{"compound": "Ti2ZrRuN4", "space_group": "P-6m2", "system": "at 3 GPa", "method": "r²SCAN", "unit-cell parameter a [Å]": 2.970, "c [Å]": 10.86, "density [g/cm3]": 6.888, "average nearest-neighbour interatomic distance [Å]": 2.136, "distance from ruthenium to the closest atom in its first coordination shell [Å]": 2.275, "longest Ru–neighbour distance in the first coordination sphere [Å]": 2.275}